DFT results

compound, space group, system, functional, remark, net magnetic moment [μB/atom]
Al3Cu2Fe4Ga3, I4/mmm, -, PBEsol, -, 0.0
Cs2F6KNi (1 1 0), Fm-3m, 6.3 Å thick film, HSE06, -, 0.1
Cs2RhF4Cl2, I4/mmm, "(100) surface, 6.9 Å film", r²SCAN, -, 0.1
CoFeNi3 (1 1 0), Cmcm, 13.8 Å thick film, PBEsol, -, 1.3
RuNiCu2, R3m, "(11-20) surface, 6.4 Å film", r²SCAN, "doubtful: the cells may be in different spin or electronic states, so their differences needn't come from the stated change", 0.5
F6NiRh, P312, -, HISS, -, 0.4
ErH3O3 (0001), P63/m, 3.5 Å thick film, r²SCAN, not the ground state, 0.4
F3Gd (0 1 0), Pnma, 10.4 Å thick film, TASK, -, 1.8
Co2Ni4Zr (1 0 1), I4/mmm, 11.0 Å thick film, PBEsol, -, 0.6
Al4Mn2Sc, I4/mmm, -, rVV10, -, 0.5
Sr2IrNiO6, I4/m, "(100) surface, 10.9 Å film", r²SCAN, doubtful, 0.3
Co3Sc2Zr (1 1 0), P4/mmm, 8.8 Å thick film, PBEsol, -, 0.0